{"formula": "Be₃Te₄Zn", "sg": "Pmn2₁", "case": "interstitial H atom", "xc": "the study of a defect (r2SCAN, against HSE06's band edges)", "energy of formation of the defect with the Fermi energy at the gap centre, in the growth limit that favours it [eV]": 1.62}
{"formula": "LiO₆SbY₂", "sg": "P2₁/c", "xc": "r²SCAN", "theoretical density [g/cm^3]": 5.66, "E_hull (compound itself excluded from the hull) [meV/atom]": 27, "cohesive energy [eV per atom]": 5.83}
{"formula": "BCuS₂", "sg": "I-42d", "xc": "r²SCAN", "shear modulus G [GPa]": 69, "E [GPa]": 175}
{"formula": "CsTa₈Te₁₂", "sg": "P-1", "xc": "vdW-DF-cx", "atomic volume [Å³ per atom]": 34}
{"formula": "A15 niobium-germanium", "sg": "Pm-3n", "case": "interstitial He atom", "xc": "r²SCAN", "remark": "in a cell of 16 atoms", "E_bind (single He interstitial) [eV]": -2.92, "volume change on inserting one He atom [Å3]": 6.9}
{"formula": "Ir₂NaNi₈Si₂Sr₆Zn₃", "sg": "P-3m1", "xc": "r2SCAN+rVV10", "calculated band gap [eV]": 0.0}
{"formula": "NH4CuF3", "sg": "I4/mcm", "xc": "r²SCAN", "formation energy [eV per atom]": -1.2}
{"formula": "MnAl2Si", "sg": "P63/mmc", "xc": "r²SCAN", "formation energy [eV per atom]": -0.2}
{"formula": "MnRh2GaAl3", "sg": "R3m", "xc": "r²SCAN", "formation energy [eV per atom]": -0.8}
{"formula": "VSbO5", "sg": "P212121", "case": "neutral O vacancy", "xc": "r²SCAN", "vacancy-induced Δμ_tot [μB]": 0.00}
{"formula": "Pd3AuS4", "sg": "Cmmm", "xc": "r²SCAN", "shear modulus G [GPa]": 17, "E [GPa]": 48}
{"formula": "magnesium carbonate", "sg": "R32", "case": "(10-11)-oriented surface", "xc": "r2SCAN+rVV10", "remark": "from the mean of two faces 0.4 eV apart", "ionisation potential from a semi-local functional [eV]": 7.50, "depth of the conduction band minimum below the vacuum level in semilocal DFT [eV]": 1.78}